Simulation summary

LaSn2 in Cmmm, (001) surface, ending in La2Sn over 3 Sn and, on the other side, ending in 3 Sn over La2Sn / r2SCAN / average surface formation energy 1.03 J/m² / mean direction-averaged surface stress (tensile positive) 0.8 N/m
ordered Mg0.5Zn0.5Te in R3m, #160, (10-14) face, top layer a half-occupied layer of MgZn, then Te / r2SCAN+rVV10 / average surface formation energy 0.55 J/m² / filled surface-state position with respect to the VB maximum 0.50 eV / mean direction-averaged surface stress (tensile positive) -0.3 N/m
Sr5In2Bi6 in Pbam, #55, (120) face, top layer Sr, then SrBi and, on the other side, top layer SrBi, then 2 Bi / r2SCAN+rVV10 / average surface formation energy 0.54 J/m² / mean direction-averaged surface stress (tensile positive) 0.4 N/m
hexagonal ReB2, (0001) face, top layer B, then B and, on the other side, top layer Re, then B / r2SCAN / average surface formation energy 4.71 J/m² / mean direction-averaged surface stress (tensile positive) 4.1 N/m
Sc4Ir7Si6 in Im-3m, #229, (211) face, top layer 2 Sc, then Si and, on the other side, top layer Si, then 2 Si / r2SCAN / average surface formation energy 2.14 J/m² / mean direction-averaged surface stress (tensile positive) 1.6 N/m
Zr6Pt7Al16 in Fm-3m, #225, (110) face, top layer Zr2Pt3Al8, then 2 Al and, on the other side, top layer 2 Al, then 2 Zr / r2SCAN / average surface formation energy 1.81 J/m² / mean direction-averaged surface stress (tensile positive) 2.5 N/m
Y3MoO7 in C2221, #20, (110) face, top layer a half-occupied layer of O, then 2 O, 2 Y, 2 Y, 2 O, 2 O and 3 O and, on the other side, top layer a half-occupied layer of O, then 3 O, Y2Mo2, 3 O, 2 O and 2 O / r2SCAN+U / average surface formation energy 1.00 J/m² / filled surface-state position with respect to the VB maximum 0.28 eV / mean direction-averaged surface stress (tensile positive) 1.7 N/m
TiRuP in P-62m, #189, (11-21) face, top layer RuP, then Ti and, on the other side, top layer 2 P, then 2 Ti / r2SCAN / average surface formation energy 1.74 J/m² / mean direction-averaged surface stress (tensile positive) 1.9 N/m
MgAg2In in Fm-3m, #225, (111) face, top layer In, then Ag and, on the other side, top layer Ag, then Mg / r2SCAN / average surface formation energy 1.04 J/m² / mean direction-averaged surface stress (tensile positive) 0.9 N/m
ZnBeS2 in Pna21, #33, (110) face, top layer ZnS, then ZnS and, on the other side, top layer Zn, then S / r2SCAN / average surface formation energy 0.57 J/m² / depth of empty surface states below the conduction band minimum 0.10 eV / mean direction-averaged surface stress (tensile positive) 0.1 N/m
ErNi4Au in F-43m, #216, (110) face, top layer 2 Ni, then ErNi2Au and, on the other side, top layer ErNi2Au, then 2 Ni / r2SCAN / average surface formation energy 1.94 J/m² / mean direction-averaged surface stress (tensile positive) 1.7 N/m
Nb3S5 in P1, #1, (1-13) face, top layer S (out of 5 S), then 5 Nb and, on the other side, top layer 4 S (out of 5 S), then NbS5 / r2SCAN / average surface formation energy 1.02 J/m² / mean direction-averaged surface stress (tensile positive) 1.0 N/m
LaMo6Se4S4 in P1, #1, (001) face, top layer La, then Se and MoS and, on the other side, top layer Se, then MoSeS / r2SCAN / average surface formation energy 0.74 J/m² / mean direction-averaged surface stress (tensile positive) -0.4 N/m
ordered Mg0.5Hg0.5SnAs2 in I-4, #82, (101) face, top layer a half-occupied layer of Hg, then As and Sn and, on the other side, top layer a half-occupied layer of Hg, then As and Mg / r2SCAN+rVV10 / average surface formation energy 0.69 J/m² / mean direction-averaged surface stress (tensile positive) 0.7 N/m
LaPt2Ge2 in P21/c, (10-1) surface, ending in Pt over La (out of LaGe) and Ge and, on the other side, ending in Ge (out of LaGe) over 2 Pt, Pt, LaGe, Ge, Ge, LaGe, Pt, 2 Pt, Pt, LaGe and Ge / r2SCAN / average surface formation energy 1.25 J/m² / mean direction-averaged surface stress (tensile positive) 0.7 N/m
ZrFe5P3 in Pnma, #62, (101) face, top layer ZrFe, then Fe and, on the other side, top layer P, then Fe and ZrP / r2SCAN / average surface formation energy 1.97 J/m² / mean direction-averaged surface stress (tensile positive) 0.1 N/m